Cl2 on the AlN(0001) surface with 3/4 ML NH2 and 1/4 ML NH3 on the top Al atoms, molecularly adsorbed at 1.00 per nm² by HSE06-D3//r2SCAN+rVV10 (remark: not checked against measurements; the slab has an unscreened polarization field) → Ead (negative values indicate attraction to the surface) -0.44 eV
SiMe3(OH) adsorbed on Si(111), with one H on each top Si atom, molecularly adsorbed at 0.87 per nm² by ωB97M-V//r2SCAN+rVV10 (remark: not checked against measurements) → Ead (negative values indicate attraction to the surface) -0.32 eV
SiF3 adsorption complex on clean Cu(111), molecularly adsorbed at 1.14 per nm² by vdW-DF2 (remark: the same calculation in r2SCAN+rVV10 missed its lab check) → Ead (negative values indicate attraction to the surface) -1.90 eV
WO2F2 adsorbed on Si-terminated tetragonal WSi2(112) by RPBE//rev-vdW-DF2 (remark: the same calculation in rev-vdW-DF2 missed its lab check) → adsorption energy, with more negative values meaning stronger binding -1.80 eV, formation energy taking W(s), HF(g), H2O(g) and H2(g) as the reference states -2.82 eV
Ta(NMe2)5 adsorbed on bare InP(110), coverage 0.68 per nm², intact by RPBE-D3//r2SCAN+rVV10 (remark: the same calculation in r2SCAN+rVV10 missed its lab check) → Ead (negative values indicate attraction to the surface) -0.92 eV
HF on non-crystalline Si3N4 with surface densities of 4.3 NH2 and 4.3 NH per nm², molecularly adsorbed at 0.86 per nm² by rev-vdW-DF2//r2SCAN+rVV10 (remark: not checked against measurements; one small patch, and a learned potential made the glass; the surface is metastable, as it has a lower form) → Ead (negative values indicate attraction to the surface) -0.95 eV
HfCp(NMe2)3 adsorbed on bare monoclinic WO3(001), molecularly adsorbed at 0.92 per nm² by r2SCAN+rVV10 (remark: not checked against measurements; the gap nearly closes, so it's sensitive to the cell and method) → Ead (negative values indicate attraction to the surface) -2.17 eV
W(NtBu)2(NMe2)2 adsorbed on fluorinated β-Ga2O3(010), with 2.9 terminal F and 8.7 bridging F per nm², coverage 0.49 per nm², intact by ωB97M-V//r2SCAN+rVV10 (remark: not checked against measurements; the surface is metastable, as it has a lower form) → Ead (negative values indicate attraction to the surface) -3.34 eV
SiH3(NMe2) adsorbed on bare Cu2O(111), molecularly adsorbed at 0.81 per nm² by ωB97M-V//r2SCAN+rVV10 (remark: not checked against measurements; at best metastable, as a reacted form is lower in r2SCAN+rVV10) → Ead (negative values indicate attraction to the surface) -1.78 eV
SiCl4* on Ni/Si-terminated NiSi(111) by r2SCAN+rVV10//rev-vdW-DF2 (remark: the same calculation in rev-vdW-DF2 missed its lab check) → adsorption energy, with more negative values meaning stronger binding -0.44 eV, formation energy referenced to gas-phase HCl, SiH4 and H2 -3.76 eV
SiH4 adsorbed on amorphous HfO2 with 6.7 OH per nm², coverage 0.84 per nm², intact by RPBE-D3//r2SCAN+rVV10 (remark: not checked against measurements; one small patch, and a learned potential made the glass) → Ead (negative values indicate attraction to the surface) -0.39 eV
MoCl4 adsorbed on B-precovered Mo(110) with 23.2 B atoms per nm², periodic surface cell of 1.12 square nanometres by optB88-vdW//rev-vdW-DF2 (remark: the same calculation in rev-vdW-DF2 missed its lab check on clean surfaces; an adsorbed state may be short-lived) → adsorption energy, with more negative values meaning stronger binding -3.63 eV
ClF3 adsorbed on bare rutile SnO2(110), coverage 0.78 per nm², intact by RPBE-D3//r2SCAN+rVV10 (remark: not checked against measurements; depends on the slab's thickness; at best metastable, as a reacted form is lower in r2SCAN+rVV10) → Ead (negative values indicate attraction to the surface) -0.61 eV
N2 adsorbed on hydroxylated hexagonal La2O3(0001), with 10.0 OH per nm², coverage 0.83 per nm², intact by ωB97M-V//r2SCAN+rVV10 (remark: not checked against measurements; one of several forms of this termination; the surface is metastable, as it has a lower form) → Ead (negative values indicate attraction to the surface) -0.20 eV
RuO4 precursor or reactant on a fluorinated hexagonal wurtzite ZnO(10-10) surface with 11.9 fluorine atoms per nm², molecularly adsorbed at 0.75 per nm² by r2SCAN+rVV10 (remark: not checked against measurements; the surface is metastable, as it has a lower form) → Ead (negative values indicate attraction to the surface) -0.73 eV
Al(CH3CH(CH2)CH3)3 adsorbed on Al/Ni-terminated NiAl(110) precovered with 7.3 CO per nm², periodic surface cell of 1.64 square nanometres by optB88-vdW//rev-vdW-DF2 (remark: the same calculation in rev-vdW-DF2 missed its lab check on clean surfaces; it may split as it lands) → adsorption energy, with more negative values meaning stronger binding -1.02 eV